First-principles data

C₁₅H₁₆Br₂Cl₂O₄V (P2/c) by r2SCAN+rVV10 → energy of formation -0.33 eV per atom
Tb3Ru4Si12 (Cmce) by DFT-r2SCAN → nearest neighbours (Ru–Si) 2.32 Å, nearest neighbours (Tb–Si) 2.97 Å